{"formula": "Sr3P2", "sg": "P-3m1", "case": "(10-10) surface, 17.6 Å film", "xc": "HSE", "conduction band minimum below the vacuum level [eV]": 3.24}
{"formula": "rhombohedral BiIn₂Te", "sg": "R3̄m", "case": "Biᵢ× center, 28-atom cell", "xc": "OFR2", "remark": "doubtful", "average DOS within approximately ±0.4 eV of the Fermi level [states/eV per atom]": 0.380}
{"formula": "Mg4Au5Cu", "sg": "P4/mmm", "case": "Cd substituting for Mg (8-fold site), 1 in 16", "xc": "r2SCAN+SOC", "average DOS within approximately ±0.4 eV of the Fermi level [states/eV per atom]": 0.265}
{"formula": "trigonal CuAs₂Se", "sg": "P3m1", "xc": "r²SCAN", "remark": "doubtful: it includes the strain energy of another functional's geometry", "heat of formation [eV/atom]": -0.07}